1. pristine Rh(111), surface Rh atom (bonded to 9 Rh, and to 2 C of the adsorbate; 0.2 Å above the adsorbate-free surface's top heavy atom) beside reacted Cr(CO)6 (split into C4CrO4 (on Rh) and 2 × CO (on Rh)), adsorbate coverage of 1.01 per nm²: r²SCAN ΔSCF on r²SCAN+rVV10 geometries (remark: its lab check passed, but had no case like this; other products may be lower) Rh 3d5/2 binding energy (referenced to the Fermi level, calibrated to one measured line) 306.85 eV, Rh 3d5/2 chemical shift referenced to the substrate's own Rh 3d5/2 line -0.37 eV, initial-state Rh 3d5/2 chemical shift referenced to the substrate signal -0.57 eV, final-state contribution to the Rh 3d5/2 core-level shift relative to the substrate peak 0.20 eV